Task: estimate the PBE+D3(BJ) result for a free-standing 2D crystal of rhombohedral Br3F3Sc2 [No. 146] (2-layer slab) (remark: doubtful).
Answer: ionization potential (IP) 5.51 eV

Task: estimate the r2SCAN result for the (100) tetragonal Os2Si2Th surface [No. 139] (d_slab = 6.3 Å).
Answer: surface energy γ 2.48 J/m^2

Task: estimate the PBE result for the (11-20) rhombohedral AlAsInP surface [No. 160] (d_slab = 10.3 Å).
Answer: ionization potential (IP) 5.17 eV

Task: estimate the PBEsol result for triclinic B2Na6SSe5 [No. 1].
Answer: atomic volume 22.8 A^3/atom

Task: estimate the PBE+D3(BJ) result for a neutral S monovacancy (V_{S}) in trigonal HfSSe [No. 156] (relative to the pure elements, supercell of 27 atoms).
Answer: defect formation enthalpy ΔHf 4.14 eV

Task: estimate the PBE+D3(BJ) result for the (110) α-CuInSe2 surface (d_slab = 10.2 Å).
Answer: calculated band-gap energy 0.57 eV
Experiment gives bulk CuInSe2 (chalcopyrite, I-42d) a band gap of 1.02 eV (approximate).

Q: What does LDA give for a slab model of the (10-10) surface of TeZn (~11 Å thick, outermost Te replaced by Se)?
A: The E_vac − E_CBM is 4.48 eV.

Task: estimate the PBE result for a Cl-on-N substitution (Cl_{N}) (site 1 of 2) in orthorhombic CHfN2Zr2 [No. 44] (dopant: Cl, 25%).
Answer: lattice parameter along the a axis 3.345 angstrom, lattice constant b 4.745 angstrom, c-axis lattice parameter 10.14 angstrom, mean dopant-site bond length (CN = 6) 2.619 angstrom and relative variation of the volume per atom 9.040 %

Q: What does PBEsol give for the (11-20) rhombohedral ordered Ga0.5Al0.5Sb surface [No. 160] (d_slab = 13.2 Å) (remark: doubtful: it includes the strain energy of another functional's geometry)?
A: The surface energy γ is 0.60 J/m^2.

Q: What does r2SCAN give for monoclinic Al2As2Ga3InSb4 [No. 5]?
A: The atomic volume is 22.6 A^3/atom.

Q: What does LDA give for ilmenite CdO3Sn [No. 148]?
A: The atomic volume is 12.7 A^3/atom.

Q: What does PBEsol give for the (101) fct FePt surface (d_slab = 10.9 Å)?
A: The WF is 5.18 eV.